First-principles data

Compound	Space group	Method	Energy of the lowest-lying plasmon mode for the most conducting or the mean polarization [eV]
Ba6Sb3O2	I4/mmm	r2SCAN, for the best-conducting or the mean polarisation	0.98